{"formula": "Pd2MnIn", "sg": "Pmma, No. 51", "xc": "r2SCAN", "formation energy [eV per atom]": -0.49}
{"formula": "BaAlRhO4", "sg": "P-1, No. 2", "xc": "r2SCAN", "density [g/cm³]": 5.89, "energy above competing phases [meV/atom]": 55, "cohesive energy [eV/atom]": 5.60}
{"formula": "Co3Pt", "sg": "Pmmn, No. 59", "case": "double counting: fixed, bands: r2scan, kelvin: 600", "xc": "r2SCAN+DMFT at 600 K with a fixed double counting", "magnetic ions' share of the states at the poorer edge of the gap by DMFT, taken as 0 if there is no gap or a wide band sets it [%]": 0.00}
{"formula": "Bi2RuO5", "sg": "P21/c, No. 14", "xc": "r2SCAN", "formation energy [eV per atom]": -1.15}
{"formula": "Rb2ZnSb2Te5", "sg": "P21/m, No. 11", "xc": "HSEsol", "calculated least direct gap [eV]": 1.21, "calculated band gap with spin-orbit coupling [eV]": 0.94, "density [g/cm³]": 5.27, "energy above competing phases [meV/atom]": 5}
{"formula": "KNb2Fe4P4", "sg": "I4/mmm, No. 139", "xc": "r2SCAN", "bulk modulus [GPa]": 93}
{"formula": "Ti3Mn3C", "sg": "Fd-3m, No. 227", "case": "double counting: fixed, bands: pbesol, kelvin: 600", "xc": "PBEsol+DMFT at 600 K with a fixed double counting, paramagnetic", "paramagnet's gap by DMFT [eV]": 0.0, "mass enhancement by DMFT": 2.28, "electronic heat capacity coefficient γ by DMFT, per formula unit [mJ/(mol K²)]": 54.1, "paramagnet's largest lasting local moment along one axis by DMFT [μB]": 1.46, "largest instantaneous local moment along one axis by DMFT [μB]": 2.54}
{"formula": "LiCuZnCrO4", "sg": "P2/m", "xc": "r2SCAN+U", "bulk modulus [GPa]": 146}
{"formula": "MoNi4P", "sg": "Pmma, No. 51", "xc": "r2SCAN", "formation energy [eV per atom]": -0.26}
{"formula": "CuGa2RhS5", "sg": "Pm, No. 6", "xc": "r2SCAN+rVV10", "net magnetic moment [μB per atom]": 0.00}
{"formula": "Ir2NbGa", "sg": "I4/mmm, No. 139", "xc": "r2SCAN", "density [g/cm³]": 15.12, "energy above competing phases [meV/atom]": 21, "cohesive energy [eV/atom]": 6.50, "states at Fermi level [per eV per atom]": 0.23}
{"formula": "CrVO3", "sg": "Ibca, No. 73", "xc": "r2SCAN+U", "bulk modulus [GPa]": 216}
{"formula": "VSe2O6", "sg": "P4cc, No. 103", "xc": "r2SCAN+U+rVV10", "shear modulus [GPa]": 32, "Young's modulus [GPa]": 79}
{"formula": "YAu3P2", "sg": "C2/m, No. 12", "xc": "r2SCAN+rVV10", "formation energy [eV per atom]": -0.59}
{"formula": "Ni3Pt4", "sg": "I4/mmm, No. 139", "xc": "r2SCAN", "bulk modulus [GPa]": 240}
{"formula": "MgV4O5", "sg": "I4/m, No. 87", "xc": "HSE06", "calculated band gap [eV]": 2.84}